Computed values

formula; space group; theory; result
LaAu8Al2; P-1; r2SCAN; formation energy from the elements -0.48 eV/atom
Rh2GaSn; P4/mmm; r2SCAN; "ε2^inter(0.5 eV) 48; ε2^inter(0.75 eV) 45; ε2^inter(1 eV) 37; ε2^inter(1.25 eV) 23; ε2^inter(1.5 eV) 18; ε2^inter(2 eV) 19"